DFT results

| compound | theory | remark | static dielectric constant |
|---|---|---|---|
| amorphous Hf67La18Y15 oxynitride with 24% N | DFT-r2SCAN | a learned potential made the glass | 21.636 |
| amorphous 41Al2O3–29.9Li2O–29.1SiO2 (mol%) | DFT-r2SCAN | a learned potential made the glass | 7.742 |
| amorphous 89SiO2–11GeO2 (mol%) | DFT-r2SCAN | a learned potential made the glass | 4.030 |
| amorphous 62SnO2–38ZnO (mol%) | DFT-r2SCAN | a learned potential made the glass | 15.461 |
| amorphous 40.8In2O3–59.2ZnO (mol%) | DFT-r2SCAN | a learned potential made the glass | 14.841 |
| amorphous 89SiO2–11CaO (mol%) | DFT-r2SCAN | a learned potential made the glass | 5.012 |
| amorphous Al80Ca20 oxynitride with 41% N | DFT-r2SCAN | a learned potential made the glass | 10.615 |
| amorphous 79HfO2–12TiO2–9ZrO2 (mol%) | DFT-r2SCAN | a learned potential made the glass | 23.508 |